CaMnO2 (space group R-3m) by r2SCAN+U => formation enthalpy -2.61 eV per atom
TiBa3O5 (space group P4/ncc) by HSE06 => formation enthalpy -3.00 eV per atom
Ga3BAs4 (space group I-42m) by r²SCAN => formation enthalpy -0.29 eV per atom
Sn4AgCs3 (space group P-4m2) by r2SCAN+rVV10 => formation enthalpy -0.32 eV per atom
W6Ta14AsS39 (space group Pm) by r2SCAN+rVV10 => formation enthalpy -1.08 eV per atom
Rb6Cs2H3O (space group R-3m) by r2SCAN+rVV10 => formation enthalpy -0.40 eV per atom
BeHg4Se5 (space group I-4) by r2SCAN+rVV10 => formation enthalpy -0.36 eV per atom
HfSc2Au2Ba4O8 (space group I4/mmm) by r²SCAN => formation enthalpy -3.02 eV per atom
In2Se2S (space group R3m) by r2SCAN+rVV10 => formation enthalpy -0.70 eV per atom
RbMg6AlGe3O13(OH)F (space group P-1) by r²SCAN => formation enthalpy -2.57 eV per atom
Y2RuRh (space group Fm-3m) by r²SCAN => formation enthalpy -0.60 eV per atom
copper(I) perrhenate (space group I-4) by r²SCAN => formation enthalpy -1.40 eV per atom